First-principles data

amorphous InGaZnO<sub>4</sub> surface at a coverage of 6.9 OH per nm², N atom (in C4H13N2OTi; bonded to 2 C and Ti) of the adsorbed product of the step O-Ti(NMe2)3* + H2O → O-Ti(NMe2)2(OH)* + HNMe2 (earlier: Ti(NMe2)4 binds at O-H and loses NMe2 as HNMe2), surface concentration Γ = 0.86 nm⁻² | PBEsol ΔSCF on r²SCAN+rVV10 geometries (remark: not checked against measurements; one small patch, and a learned potential made the glass; the surface is metastable, as it has a lower form; the product may have lower forms) | N 1s CLS vs. N bonded to 2 C and Ti in gaseous tetrakis(dimethylamido)titanium(IV) -0.18 eV
a-SiO<sub>2</sub> (4.1 F/nm²), N atom (bonded to 2 C and Hf, and to Si of the surface) of intact adsorbed HfCp(NMe2)3, surface concentration Γ = 0.69 nm⁻² | PBEsol ΔSCF on r²SCAN+rVV10 geometries (remark: not checked against measurements; one small patch, and a learned potential made the glass; the surface is metastable, as it has a lower form) | N 1s core-level shift (CLS) vs. N bonded to 2 C and Hf in gas-phase CpHf(NMe2)3, averaged over 3 such atoms 2.01 eV
wurtzite aluminum nitride, Zr-B pair (ZrAl–BAl), charge +1, atom: N with 1 B at 1.68 Å, 2 Al at 1.94 to 1.95 Å and 1 Zr at 2.07 Å, 1.7 Å from the defect | HSE06 ΔSCF on r²SCAN geometries (remark: such values missed their lab check) | ΔBE(N 1s) vs. defect-free bulk 0.68 eV
bare Cu(100) slab, N atom (in H3N2; bonded to H and N, and to 2 Cu of the surface) of the adsorbed product of the step N2H4 → NHNH2* + H* (N2H4 dissociates at a bond to H), surface concentration Γ = 0.99 nm⁻² | r²SCAN ΔSCF on r²SCAN+rVV10 geometries (remark: not checked against measurements; the product may have lower forms) | N 1s CLS (reference: N bonded to 2 H and N in N<sub>2</sub>H<sub>4</sub> gas, adsorbate-free surface WF added) -2.66 eV | N 1s BE shift due to initial-state effects (reference: N attached to 2 H and one other N in an isolated N<sub>2</sub>H<sub>4</sub> molecule, after addition of the work function of the surface without adsorbate) 1.30 eV | screening contribution to the N 1s binding energy shift with respect to N bound to 2 H and N in gaseous N<sub>2</sub>H<sub>4</sub> (adsorbate-free surface work function added) -3.96 eV
bare Ge(100), with buckled dimers (p(2×2)), N atom (in C6H18N3Sn; bonded to 2 C and Sn) of reacted Sn(NMe2)4 (split into C6H18N3Sn (on Ge) and C2H6N (on Ge)), coverage 0.78 per nm² | PBEsol ΔSCF on r²SCAN+rVV10 geometries (remark: not checked against measurements; other products may be lower) | N 1s XPS peak shift in binding energy, referenced to the N site bonded to 2 C and Sn in the gas-phase TDMASn precursor -0.80 eV
HfO2 on GaN(0001), N atom (bonded to 3 Ga at 1.85 to 1.86 Å; 0.0 Å from the defect's centre; 1.1 Å into the GaN from the interface at the N face (000-1) of GaN) at an N dangling bond (backed by three Ga) (charge -1; 1.1 Å into the GaN from the interface at the N face (000-1) of GaN) in a stack | HSE06 ΔSCF (remark: atoms' shifts narrowly missed their lab check; one small model of the interface) | N 1s core-level shift relative to the same atom in the defect-free structure -2.09 eV
hydroxyl-terminated monoclinic HfO<sub>2</sub> (-111) (terminal OH: 2.3 nm⁻², bridging OH: 2.3 nm⁻², H<sub>2</sub>O: 2.3 nm⁻²), N atom (in C6H18N3Sn; bonded to 2 C and Sn) of the adsorbed product of the step O-H* + Sn(NMe2)4 → O-Sn(NMe2)3* + HNMe2, surface concentration Γ = 0.76 nm⁻² | PBEsol ΔSCF on r²SCAN+rVV10 geometries (remark: not checked against measurements; the product may have lower forms) | N 1s XPS peak shift in binding energy, referenced to the N site bonded to 2 C and Sn in the gas-phase TDMASn precursor -1.03 eV
Si(100)-(2×1), with one H on each dimer atom, N atom (in C4H12N2Sb; bonded to 2 C and Sb; one of 2 alike) of the adsorbed product of the step Si-H* + Sb(NMe2)3 → Si-Sb(NMe2)2* + HNMe2, coverage 0.85 per nm² | r²SCAN ΔSCF on r²SCAN+rVV10 geometries (remark: not checked against measurements; the product may have lower forms; less sure, as electrons probably drifted into a level that the hole pulls down) | core-level N 1s binding-energy shift (relative to N bonded to 2 C and Sb in gaseous Sb(NMe2)3) -0.90 eV | final-state (screening) part of the N 1s shift (relative to N bonded to 2 C and Sb in gaseous Sb(NMe2)3) -1.36 eV
GaN with SiO<sub>2</sub> films on its polar faces, N atom (bonded to 1 Si at 1.85 Å and 3 Ga at 1.94 to 2.00 Å; bonded to the added Si; 1.4 Å into the GaN from the interface at the Ga face (0001) of GaN) at a Ga dangling bond (backed by three N) with Si in place of the Ga (charge 0; 0.6 Å into the GaN from the interface at the Ga face (0001) of GaN) in a stack | r²SCAN ΔSCF on HSE06 geometries (remark: atoms' shifts narrowly missed their lab check; one small model of the interface) | N 1s BE shift (reference: mean line position inside defect-free GaN) -0.25 eV
amorphous SiO<sub>2</sub> layer between (001)-oriented TiN electrodes with an additional 1.7 oxygen atoms per square nanometre, N atom (bonded to 6 Ti at 2.06 to 2.19 Å; 2.0 Å from the defect's centre; 4.2 Å into the electrode from the electrode's other outer plane) at interstitial H (3.2 Å into the electrode from the electrode's outer plane) in a stack | PBEsol ΔSCF on r²SCAN geometries (remark: atoms' shifts narrowly missed their lab check; one small model of the interface) | N 1s core-level shift relative to the same atom in the defect-free structure -0.13 eV | initial-state N 1s binding energy shift relative to the same atom in the defect-free structure -0.04 eV | screening part of the defect-induced N 1s core-level shift (same atom, with vs. without the defect) -0.09 eV
clean (0001)-oriented α-Al<sub>2</sub>O<sub>3</sub> surface, N atom (bonded to 2 C and Zr) of intact adsorbed ZrCp(NMe2)3, surface concentration Γ = 0.73 nm⁻² | r²SCAN ΔSCF on r²SCAN+rVV10 geometries (remark: not checked against measurements; partly dissociated, with a bond stretched by over 18%; at best metastable, as a reacted form is lower) | N 1s core-level binding-energy shift relative to N bonded to 2 C and Zr in gaseous ZrCp(NMe2)3, averaged over 3 such atoms 0.07 eV | initial-state part of the N 1s shift (relative to N bonded to 2 C and Zr in gaseous ZrCp(NMe2)3, a mean over 3 such atoms) 0.94 eV | final-state (screening) part of the N 1s shift (relative to N bonded to 2 C and Zr in gaseous ZrCp(NMe2)3, a mean over 3 such atoms) -0.87 eV
Al2O3 on Al0.25Ga0.75N(0001), N atom (bonded to 3 Ga at 1.86 to 1.88 Å; 0.0 Å from the defect's centre; 1.0 Å into the Al0.25Ga0.75N from the interface at the N face (000-1) of Al0.25Ga0.75N) at an N dangling bond (backed by three Ga) (charge -1; 1.0 Å into the Al0.25Ga0.75N from the interface at the N face (000-1) of Al0.25Ga0.75N) in a stack | PBEsol ΔSCF on HSE06 geometries (remark: atoms' shifts narrowly missed their lab check; one small model of the interface; the glass has partly ordered) | N 1s BE shift (reference: mean line position inside defect-free Al<sub>0.25</sub>Ga<sub>0.75</sub>N) -1.46 eV | initial-state (IS) core-level shift ΔE<sub>IS</sub> of N 1s, with the mean binding energy inside the defect-free Al<sub>0.25</sub>Ga<sub>0.75</sub>N taken as zero -1.37 eV | final-state contribution to the N 1s binding-energy shift relative to the mean line inside defect-free Al<sub>0.25</sub>Ga<sub>0.75</sub>N -0.09 eV
β-silicon nitride (P6<sub>3</sub>/m, hexagonal), Au incorporated on the Si sublattice (AuSi), charge -3, atom: N with 2 Si at 1.67 to 1.71 Å and 1 Au at 2.05 Å, 2.1 Å from the defect | PBEsol ΔSCF on r²SCAN geometries (remark: such values missed their lab check) | N 1s binding energy shift with respect to the corresponding site in the pristine bulk -2.60 eV | N 1s core-level binding energy shift relative to the average over N sites in the perfect crystal -2.51 eV
(111) surface of iridium with 25% of its fcc hollows occupied by oxygen in a 2×2 superstructure, N atom (bonded to H, and to 3 Ir of the surface) of intact adsorbed NH, surface concentration Γ = 0.98 nm⁻² | RPBE ΔSCF on r²SCAN+rVV10 geometries (remark: not checked against measurements) | E<sub>B</sub>(N 1s) + Φ(adsorbate-free surface) − E<sub>B</sub>(N 1s of N bonded to 3 H in gas-phase NH<sub>3</sub>) -1.91 eV
h-BN (P63/mmc), B on N's site next to C on N's site, at the measured lattice, charge +1, atom: N with 3 B at 1.45 to 1.49 Å, 2.8 Å from the defect | HSE06 ΔSCF on r²SCAN geometries (remark: such values missed their lab check) | ΔBE(N 1s) vs. defect-free bulk 1.28 eV
pristine NiSi(010) in the Pnma setting with b as the smallest lattice parameter, N atom (bonded to 2 C and Zr; one of 2 alike) of intact adsorbed Zr(NEtMe)4, surface concentration Γ = 0.44 nm⁻² | PBEsol ΔSCF on r²SCAN+rVV10 geometries (remark: not checked against measurements; the thin slab distorts; the surface is metastable, as it has a lower form; partly dissociated, with a bond stretched by over 18%) | core-level N 1s binding-energy shift (relative to N bonded to 2 C and Zr in gaseous Zr(NEtMe)4, after adding the adsorbate-free surface's work function) 0.04 eV
Al<sub>2</sub>SiO<sub>5</sub> layer on the (0001) surface of GaN, N atom (bonded to 4 Ga at 1.89 to 2.04 Å; 1.9 Å from the defect's centre; 1.5 Å into the GaN from the interface at the Ga face (0001) of GaN) at a Ga dangling bond (backed by three N) (charge +1; 1.2 Å into the GaN from the interface at the Ga face (0001) of GaN) in a stack | PBEsol ΔSCF on HSE06 geometries (remark: atoms' shifts narrowly missed their lab check; one small model of the interface) | N 1s core-level shift relative to the same atom in the defect-free structure 0.95 eV | initial-state N 1s binding energy shift relative to the same atom in the defect-free structure 1.05 eV | screening part of the defect-induced N 1s core-level shift (same atom, with vs. without the defect) -0.10 eV
NH/TiN(111) (1 ML, bulk-continuation N sites), N atom (in C4H12NSi; bonded to 2 C and Si) of the adsorbed product of the step N-H* + SiH2(NEt2)2 → N-SiH2(NEt2)* + HNEt2, surface concentration Γ = 1.08 nm⁻² | PBEsol ΔSCF on r²SCAN+rVV10 geometries (remark: not checked against measurements; an idealized termination; the product may have lower forms; the hole is probably overscreened in this small cell) | core-level N 1s binding-energy shift (relative to N bonded to 2 C and Si in gaseous SiH2(NEt2)2, after adding the adsorbate-free surface's work function) -1.76 eV
GaN with Si<sub>3</sub>N<sub>4</sub> films on its polar faces, N atom (bonded to 3 Si at 1.74 to 1.87 Å; 3.5 Å from the defect's centre; 3.7 Å into the amorphous Si3N4 from the interface at the Ga face (0001) of GaN) at an N vacancy (charge -1; 5.3 Å into the amorphous Si3N4 from the interface at the N face (000-1) of GaN) in a stack | PBEsol ΔSCF on HSE06 geometries (remark: atoms' shifts narrowly missed their lab check; one small model of the interface; includes this model's interface dipole) | N 1s BE shift (reference: mean line position inside defect-free GaN) -0.46 eV | initial-state (IS) core-level shift ΔE<sub>IS</sub> of N 1s, with the mean binding energy inside the defect-free GaN taken as zero -1.03 eV | final-state contribution to the N 1s binding-energy shift relative to the mean line inside defect-free GaN 0.57 eV
pseudomorphic Al<sub>0.25</sub>Ga<sub>0.75</sub>N/GaN(0001), N atom (bonded to 4 Ga at 1.98 to 2.15 Å and 1 Al at 2.21 Å; 4.9 Å from the defect's centre; 1.4 Å into the GaN from the interface at the Ga face (0001) of GaN) at an N vacancy (charge +3; 3.5 Å into the Al0.25Ga0.75N from the interface at the Ga face (0001) of GaN) in a stack | PBEsol ΔSCF on HSE06 geometries (remark: atoms' shifts narrowly missed their lab check; one small model of the interface; the alloy is an ordered stand-in) | N 1s BE shift (reference: mean line position inside defect-free GaN) 1.14 eV | initial-state (IS) core-level shift ΔE<sub>IS</sub> of N 1s, with the mean binding energy inside the defect-free GaN taken as zero 1.27 eV | final-state contribution to the N 1s binding-energy shift relative to the mean line inside defect-free GaN -0.13 eV
unfunctionalized (10-10) face of ZnO in the wurtzite structure, N atom (in C2H6N; bonded to 2 C, and to 2 Zn of the surface) of the adsorbed product of the step Zr(NMe2)4 → Zr(NMe2)3* + NMe2*, surface concentration Γ = 0.75 nm⁻² | r²SCAN ΔSCF on r²SCAN+rVV10 geometries (remark: not checked against measurements; the product may have lower forms) | N 1s core-level shift relative to N bonded to 2 C and Zr in gas-phase Zr(NMe2)4 0.29 eV | initial-state term of the N 1s BE shift against N bonded to 2 C and Zr in tetrakis(dimethylamido)zirconium(IV) vapour 1.56 eV | relaxation contribution to the N 1s BE shift relative to N bonded to 2 C and Zr in the free Zr(NMe2)4 molecule -1.27 eV
SiO<sub>2</sub> with an underlying Si<sub>3</sub>N<sub>4</sub> layer, N atom (bonded to 3 Si at 1.70 to 1.92 Å; 2.7 Å from the defect's centre; 1.0 Å into the amorphous Si3N4 from the interface) at an O vacancy (charge -1; spin moment 1 μB; 0.4 Å into the amorphous SiO2 from the interface) in a stack | HSE06 ΔSCF (remark: atoms' shifts narrowly missed their lab check; one small model of the interface; the mean of any spin-split line; the carrier is trapped on other atoms nearby) | nitrogen 1s binding energy minus its average over the interior of the amorphous Si<sub>3</sub>N<sub>4</sub> lacking the defect -0.90 eV
wurtzite gallium(III) nitride (P6<sub>3</sub>mc, hexagonal), H-Be pair (H<sub>i</sub>–Be<sub>Ga</sub>), charge 0, atom: N with 1 H at 1.01 Å and 3 Ga at 1.94 Å, 1.0 Å from the defect | PBEsol ΔSCF on r²SCAN geometries (remark: such values missed their lab check) | ΔBE(N 1s) vs. defect-free bulk 0.69 eV
amorphous Al<sub>2</sub>O<sub>3</sub> layer between (001)-oriented TaN electrodes with an additional 4.8 oxygen atoms per square nanometre, N atom (bonded to 4 Ta at 2.03 to 2.38 Å and 1 La at 2.51 Å; bonded to the added La; in the electrode's outer plane) at La on Ta's site (0.8 Å outside the electrode's outer plane) in a stack | PBEsol ΔSCF on r²SCAN geometries (remark: atoms' shifts narrowly missed their lab check; one small model of the interface; the stack has a lower, rebuilt form; includes a wider rearrangement of the stack; atoms move off their sites) | N 1s core-level shift relative to the same atom in the defect-free structure -0.86 eV | initial-state N 1s binding energy shift relative to the same atom in the defect-free structure -0.84 eV | screening part of the defect-induced N 1s core-level shift (same atom, with vs. without the defect) -0.02 eV